First-principles data

r2SCAN+rVV10 run on Ge3Si37C40 (space group Cm) finished: incompressibility = 227 GPa
HSE06+D3 run on Cs8PbSn3Te12 (space group P1), neutral tellurium-site vacancy (V_Te), in the tellurium-rich limit finished: E_form = 0.09 eV
r2SCAN+rVV10 run on Mn2WSi (space group Fm-3m) finished: shear elastic modulus = 162 GPa, Young's modulus = 412 GPa
PBEsol run on Ta6RhTe (space group Cmcm) finished: incompressibility = 164 GPa
RPBE run on Ni3Rh2AgGa4Bi(001) (space group P4/nmm) finished: DFT-RPBE adsorption energy E_ads of H = 0.74 eV
PBE0 run on RbV4O10 (space group P-1) finished: ΔH_f = -2.46 eV/atom
r²SCAN run on Pb5Hf4ZrO15 (space group R-3) finished: calculated density = 7.93 g/cm^3, E_compound − E_competing phases = 59 meV per atom, cohesion energy = 6.23 eV/atom
r²SCAN run on Li7SrCo10Al12 (space group P4/nmm) finished: ΔH_f = -0.36 eV/atom